Calculated properties

compound  system  theory  remark  minimum energy thermochemically required for the reaction at 0 K [eV]
gas-phase dissociative electron attachment e⁻ + c-C4H7F → C4H6F (SMILES F[C]1CCC1) + H⁻  parent molecule: fluorocyclobutane  ωB97M-V//ωB97X-D3(BJ)  not checked against measurements  3.45
the gas-phase ion-pair formation e⁻ + Si(nPr)(OMe) → Si(nPr)⁺ + OCH3⁻ + e⁻  -  PBE0-D3(BJ)//ωB97X-D3(BJ)  not checked against measurements  9.70
gas-phase DEA pathway of ZrF(NH2) with ZrF⁻ as the ionic fragment and NH2 as the neutral fragment  -  B2GP-PLYP-D3(BJ)//ωB97X-D3(BJ)  not checked against measurements; a ground state's spin is unsure; spin-contaminated  3.59
H⁻ formation from gaseous HfHCl by electron-induced ion-pair dissociation, leaving HfCl⁺  -  r2SCAN-D4//ωB97X-D3(BJ)  not checked against measurements  9.16